1. amorphous In-Ga oxide (In:Ga = 1:2), Ga atom (neighbours O at 1.86, 1.88 and 1.89 Å; nearest metal Ga at 3.05 Å; 1.75 Å from the defect) with the most spin in its sphere at an O vacancy (charge +1; the missing O was bonded to 1 In and 2 Ga; nearest metals Ga at 1.8 Å, Ga at 1.9 Å, In at 2.0 Å, Ga at 3.0 Å and Ga at 3.3 Å): LAK on r2SCAN geometries (remark: a learned potential made the glass; this form is never the stable one in HSE06) integrated s spin density within the atom's PAW sphere 0.101 electrons, p spin population ρp inside the atom's PAW sphere 0.085 electrons, spin-up minus spin-down d occupation in the atom's PAW sphere 0.009 electrons
2. melt-quenched amorphous InGaZnO4 (quench rate 3 K/ps), H atom (neighbours Zn at 1.67 Å (which has 4 O), Zn at 1.71 Å (3 O); nearest O at 2.26 and 2.35 Å) with the most spin in its sphere at interstitial H (charge 0; as H on metal; nearest metals Zn at 1.7 Å, Zn at 1.7 Å, Ga at 2.8 Å, In at 3.1 Å and In at 3.2 Å): HSE06 on r2SCAN geometries (remark: a learned potential made the glass; the structure isn't a minimum in HSE06; this form is never the stable one in HSE06) integrated s spin density within the atom's PAW sphere 0.200 electrons
3. a-In-Zn-O (cation ratio In:Zn = 1:3), O atom (neighbours Zn at 2.06 Å (which has 4 O), In at 2.11 Å (5 O), In at 2.25 Å (6 O), In at 2.33 Å (6 O), Zn at 2.50 Å (5 O); H at 2.30 Å; 2.3 Å from the defect) at interstitial H (charge 0; as H on metal; nearest metals Zn at 1.7 Å, Zn at 1.8 Å, Zn at 2.8 Å, Zn at 2.9 Å and In at 2.9 Å): r2SCAN (remark: a learned potential made the glass; the structure isn't a minimum in HSE06; this form is never the stable one in HSE06) integrated s spin density within the atom's PAW sphere 0.005 electrons, p spin population ρp inside the atom's PAW sphere 0.090 electrons
4. a-Ga-Zn-O (cation ratio Ga:Zn = 1:1), Ga atom (neighbours O at 1.82, 1.83 and 1.85 Å; nearest metal Zn at 3.14 Å; 1.9 Å from the defect) at an O vacancy (charge +1; the missing O was bonded to 2 Ga and 1 Zn; nearest metals Ga at 1.8 Å, Ga at 1.9 Å, Zn at 2.6 Å, Ga at 3.5 Å and Ga at 3.8 Å): LAK on r2SCAN geometries (remark: a learned potential made the glass; this form is never the stable one in HSE06) integrated s spin density within the atom's PAW sphere 0.034 electrons, p spin population ρp inside the atom's PAW sphere 0.055 electrons, spin-up minus spin-down d occupation in the atom's PAW sphere 0.010 electrons
5. amorphous In-Ga-Zn oxide (In:Ga:Zn = 3:1:2), O atom (neighbours Zn at 1.97 Å (which has 4 O), Zn at 2.02 Å (5 O), In at 2.13 Å (3 O), Ga at 2.13 Å (5 O); 3.03 Å from the defect) at an O vacancy (charge +1; the missing O was bonded to 1 In, 2 Ga and 1 Zn; nearest metals In at 1.8 Å, Ga at 2.1 Å, Zn at 2.1 Å, Ga at 2.2 Å and In at 3.8 Å): HSE06 on r2SCAN geometries (remark: a learned potential made the glass; it may ionize in a larger cell; this form is never the stable one in HSE06) integrated s spin density within the atom's PAW sphere 0.006 electrons, p spin population ρp inside the atom's PAW sphere 0.054 electrons
6. amorphous InGaZnO_x (In/Ga/Zn molar ratio 4/2/3), O atom (neighbours In at 2.19 Å (which has 4 O), In at 2.21 Å (5 O), In at 2.26 Å (6 O), In at 2.35 Å (4 O); 2.92 Å from the defect) at an O vacancy (charge +1; the missing O was bonded to 1 In, 1 Ga and 1 Zn; nearest metals In at 1.5 Å, Zn at 2.1 Å, Zn at 2.8 Å, Ga at 3.2 Å and Ga at 3.4 Å): r2SCAN (remark: a learned potential made the glass; this form is never the stable one in HSE06) integrated s spin density within the atom's PAW sphere 0.008 electrons, p spin population ρp inside the atom's PAW sphere 0.053 electrons
7. amorphous InGaZnO_x (In/Ga/Zn molar ratio 1/1/4), H atom (neighbours Zn at 1.76 Å (which has 4 O), Zn at 1.88 Å (5 O); nearest O at 2.26 and 2.57 Å) at interstitial H (charge 0; as H on metal; nearest metals Zn at 1.8 Å, Zn at 1.9 Å, Zn at 2.9 Å, Zn at 2.9 Å and Ga at 3.2 Å): HSE06 on r2SCAN geometries (remark: a learned potential made the glass; this form is never the stable one in HSE06) integrated s spin density within the atom's PAW sphere 0.230 electrons
8. a-Ga-Zn-O (cation ratio Ga:Zn = 2:1), Ga atom (neighbours O at 1.83, 1.84, 1.84 and 1.90 Å; nearest metal Zn at 3.00 Å; 4.76 Å from the defect) at an O vacancy (charge +1; the missing O was bonded to 2 Ga and 1 Zn; nearest metals Ga at 1.8 Å, Zn at 2.4 Å, Ga at 3.0 Å, Ga at 3.1 Å and Ga at 3.2 Å): r2SCAN (remark: a learned potential made the glass; this form is never the stable one in HSE06) integrated s spin density within the atom's PAW sphere 0.004 electrons, p spin population ρp inside the atom's PAW sphere 0.003 electrons, spin-up minus spin-down d occupation in the atom's PAW sphere 0.001 electrons
9. non-crystalline Ga2O3, Ga atom (neighbours O at 1.83, 1.84, 1.85 and 1.87 Å; nearest metal Ga at 3.03 Å; 4.59 Å from the defect) at an O vacancy (charge +1; the missing O was bonded to 3 Ga; nearest metals Ga at 1.9 Å, Ga at 2.2 Å, Ga at 2.3 Å, Ga at 3.3 Å and Ga at 3.4 Å): r2SCAN (remark: a learned potential made the glass; this form is never the stable one in HSE06) integrated s spin density within the atom's PAW sphere 0.003 electrons, p spin population ρp inside the atom's PAW sphere 0.003 electrons, spin-up minus spin-down d occupation in the atom's PAW sphere 0.002 electrons
10. amorphous InGaZnO_x (In/Ga/Zn molar ratio 5/1/6), O atom (neighbours Zn at 1.92 Å (which has 4 O), Zn at 2.08 Å (5 O), Zn at 2.14 Å (5 O), In at 2.19 Å (6 O); 2.4 Å from the defect) at interstitial H (charge 0; as H on metal; nearest metals Zn at 1.8 Å, Zn at 1.8 Å, Zn at 1.8 Å, In at 2.9 Å and Zn at 3.3 Å): r2SCAN (remark: a learned potential made the glass; the structure isn't a minimum in HSE06; this form is never the stable one in HSE06) integrated s spin density within the atom's PAW sphere 0.003 electrons, p spin population ρp inside the atom's PAW sphere 0.109 electrons
11. amorphous InGaZnO_x (In/Ga/Zn molar ratio 1/3/2), O atom (neighbours Zn at 1.90 Å (which has 4 O), Zn at 1.90 Å (5 O), Zn at 1.98 Å (4 O), Ga at 2.26 Å (5 O); 3.98 Å from the defect) with the most spin in its sphere at interstitial H (charge 0; as H on metal; nearest metals Zn at 1.6 Å, In at 2.2 Å, Ga at 2.5 Å, Ga at 3.1 Å and Ga at 3.2 Å): LAK on r2SCAN geometries (remark: a learned potential made the glass; the structure isn't a minimum in HSE06; this form is never the stable one in HSE06) integrated s spin density within the atom's PAW sphere 0.004 electrons, p spin population ρp inside the atom's PAW sphere 0.167 electrons
12. amorphous InGaZnO_x (In/Ga/Zn molar ratio 3/2/1), O atom (neighbours Ga at 1.92 Å (which has 3 O), In at 2.16 Å (5 O), Zn at 2.19 Å (5 O), In at 2.32 Å (6 O); 3.04 Å from the defect) at an O vacancy holding one H (charge 0; as H on metal; the missing O was bonded to 2 In, 1 Ga and 1 Zn; nearest metals Ga at 1.9 Å, In at 2.4 Å, Zn at 2.5 Å, In at 2.6 Å and In at 3.6 Å): HSE06 on r2SCAN geometries (remark: a learned potential made the glass; it may ionize in a larger cell; this form is never the stable one in HSE06) integrated s spin density within the atom's PAW sphere 0.004 electrons, p spin population ρp inside the atom's PAW sphere 0.034 electrons
13. non-crystalline In2O3, O atom (neighbours In at 2.15 Å (which has 6 O), In at 2.18 Å (5 O), In at 2.23 Å (4 O), In at 2.43 Å (5 O); 2.9 Å from the defect) at an O vacancy (charge +1; the missing O was bonded to 3 In; nearest metals In at 1.9 Å, In at 2.0 Å, In at 2.9 Å, In at 3.6 Å and In at 3.7 Å): r2SCAN (remark: a learned potential made the glass; it may ionize in a larger cell; this form is never the stable one in HSE06) integrated s spin density within the atom's PAW sphere 0.005 electrons, p spin population ρp inside the atom's PAW sphere 0.042 electrons
14. a-In-Ga-O (cation ratio In:Ga = 1:5), O atom (neighbours Ga at 1.89 Å (which has 4 O), Ga at 1.89 Å (4 O), Ga at 1.94 Å (3 O); 3.2 Å from the defect) at an O vacancy holding one H (charge 0; as H on metal; the missing O was bonded to 1 In and 2 Ga; nearest metals Ga at 1.8 Å, Ga at 2.0 Å, In at 2.1 Å, Ga at 3.6 Å and Ga at 3.6 Å): r2SCAN (remark: a learned potential made the glass; it may ionize in a larger cell; this form is never the stable one in HSE06) integrated s spin density within the atom's PAW sphere 0.010 electrons, p spin population ρp inside the atom's PAW sphere 0.034 electrons
15. a-Ga-Zn-O (cation ratio Ga:Zn = 5:1), O atom (neighbours Ga at 1.84 Å (which has 4 O), Ga at 1.88 Å (3 O), Ga at 1.93 Å (5 O); 2.98 Å from the defect) at an O vacancy (charge +1; the missing O was bonded to 3 Ga; nearest metals Ga at 1.7 Å, Ga at 1.8 Å, Ga at 2.3 Å, Ga at 3.4 Å and Ga at 3.4 Å): r2SCAN (remark: a learned potential made the glass; this form is never the stable one in HSE06) integrated s spin density within the atom's PAW sphere 0.007 electrons, p spin population ρp inside the atom's PAW sphere 0.053 electrons
16. amorphous In-Ga-Zn oxide (In:Ga:Zn = 1:2:1), In atom (neighbours O at 2.16, 2.16, 2.16, 2.18, 2.25 and 2.38 Å; nearest metal Zn at 3.08 Å; 6.13 Å from the defect) at an O vacancy (charge +1; the missing O was bonded to 1 In, 1 Ga and 1 Zn; nearest metals Ga at 1.9 Å, Zn at 2.0 Å, In at 2.6 Å, In at 3.1 Å and Ga at 3.4 Å): r2SCAN (remark: a learned potential made the glass; this form is never the stable one in HSE06) integrated s spin density within the atom's PAW sphere 0.002 electrons, p spin population ρp inside the atom's PAW sphere 0.001 electrons, spin-up minus spin-down d occupation in the atom's PAW sphere 0.001 electrons
17. amorphous In-Zn oxide (In:Zn = 1:1), Zn atom (neighbours O at 1.89, 2.00, 2.05 and 2.06 Å; nearest metal In at 2.77 Å; 2.06 Å from the defect) at an O vacancy (charge +1; the missing O was bonded to 2 In and 1 Zn; nearest metals In at 2.0 Å, Zn at 2.1 Å, In at 2.3 Å, In at 3.1 Å and Zn at 3.8 Å): r2SCAN (remark: a learned potential made the glass; it may ionize in a larger cell; this form is never the stable one in HSE06) integrated s spin density within the atom's PAW sphere 0.000 electrons, p spin population ρp inside the atom's PAW sphere 0.001 electrons, spin-up minus spin-down d occupation in the atom's PAW sphere 0.008 electrons
18. amorphous InGaZnO_x (In/Ga/Zn molar ratio 1/1/2), H atom (neighbours Zn at 1.76 Å (which has 4 O); nearest O at 2.31 and 2.54 Å) with the most spin in its sphere at interstitial H (charge 0; as H on metal; nearest metals Zn at 1.8 Å, Zn at 2.4 Å, Zn at 2.4 Å, Zn at 2.7 Å and Zn at 3.1 Å): LAK on r2SCAN geometries (remark: a learned potential made the glass; this form is never the stable one in HSE06) integrated s spin density within the atom's PAW sphere 0.247 electrons
19. amorphous In-Ga oxide (In:Ga = 2:1), In atom (neighbours O at 2.09, 2.13, 2.14, 2.18, 2.25 and 2.50 Å; nearest metal Ga at 3.04 Å; 3.87 Å from the defect) at an O vacancy (charge +1; the missing O was bonded to 1 In and 2 Ga; nearest metals Ga at 1.8 Å, Ga at 2.1 Å, In at 2.3 Å, In at 3.1 Å and In at 3.5 Å): r2SCAN (remark: a learned potential made the glass; it may ionize in a larger cell; this form is never the stable one in HSE06) integrated s spin density within the atom's PAW sphere 0.002 electrons, p spin population ρp inside the atom's PAW sphere -0.001 electrons, spin-up minus spin-down d occupation in the atom's PAW sphere 0.000 electrons
20. a-In-Ga-O (cation ratio In:Ga = 1:1), O atom (neighbours Ga at 1.85 Å (which has 4 O), Ga at 1.86 Å (3 O), In at 2.19 Å (5 O); 2.88 Å from the defect) at an O vacancy (charge +1; the missing O was bonded to 3 Ga; nearest metals Ga at 1.8 Å, Ga at 2.0 Å, Ga at 2.5 Å, In at 3.4 Å and Ga at 3.9 Å): r2SCAN (remark: a learned potential made the glass; it may ionize in a larger cell; this form is never the stable one in HSE06) integrated s spin density within the atom's PAW sphere 0.010 electrons, p spin population ρp inside the atom's PAW sphere 0.037 electrons
21. amorphous In-Ga-Zn oxide (In:Ga:Zn = 1:3:6), Zn atom (neighbours O at 1.98, 2.00, 2.03 and 2.10 Å; nearest metal Ga at 3.19 Å; 2.49 Å from the defect) at interstitial H (charge 0; as H on metal; nearest metals Zn at 1.7 Å, In at 2.3 Å, Zn at 2.5 Å, Ga at 2.6 Å and Ga at 3.2 Å): LAK on r2SCAN geometries (remark: a learned potential made the glass; the structure isn't a minimum in HSE06; this form is never the stable one in HSE06) integrated s spin density within the atom's PAW sphere -0.002 electrons, p spin population ρp inside the atom's PAW sphere -0.002 electrons, spin-up minus spin-down d occupation in the atom's PAW sphere 0.001 electrons
22. amorphous InGaZnO_x (In/Ga/Zn molar ratio 10/1/1), O atom (neighbours In at 2.22 Å (which has 4 O), In at 2.23 Å (5 O), In at 2.28 Å (5 O), In at 2.48 Å (6 O); 2.76 Å from the defect) at an O vacancy holding one H (charge 0; as H on metal; the missing O was bonded to 4 In; nearest metals In at 1.9 Å, In at 2.3 Å, Zn at 2.6 Å, In at 2.8 Å and In at 2.9 Å): HSE06 on r2SCAN geometries (remark: a learned potential made the glass; it may ionize in a larger cell; this form is never the stable one in HSE06) integrated s spin density within the atom's PAW sphere 0.006 electrons, p spin population ρp inside the atom's PAW sphere 0.083 electrons
23. amorphous In-Ga-Zn oxide (In:Ga:Zn = 1:4:1), Ga atom (neighbours O at 1.84, 1.85, 1.86 and 1.90 Å; nearest metal Ga at 3.13 Å; 3.4 Å from the defect) at interstitial H (charge 0; as a hydroxyl; nearest metals Ga at 2.1 Å, Ga at 2.4 Å, Zn at 2.4 Å, Ga at 2.6 Å and Ga at 3.3 Å): HSE06 on r2SCAN geometries (remark: a learned potential made the glass; it may ionize in a larger cell; this form is never the stable one in HSE06) integrated s spin density within the atom's PAW sphere 0.002 electrons, p spin population ρp inside the atom's PAW sphere 0.000 electrons, spin-up minus spin-down d occupation in the atom's PAW sphere 0.000 electrons
24. amorphous InGaZnO_x (In/Ga/Zn molar ratio 3/1/1), O atom (neighbours Ga at 1.89 Å (which has 5 O), Ga at 1.93 Å (5 O), In at 2.33 Å (4 O), In at 2.35 Å (6 O); 3.44 Å from the defect) at an O vacancy (charge +1; the missing O was bonded to 4 In; nearest metals In at 2.2 Å, In at 2.2 Å, In at 2.3 Å, In at 2.3 Å and Ga at 3.8 Å): r2SCAN (remark: a learned potential made the glass; it may ionize in a larger cell; this form is never the stable one in HSE06) integrated s spin density within the atom's PAW sphere 0.004 electrons, p spin population ρp inside the atom's PAW sphere 0.033 electrons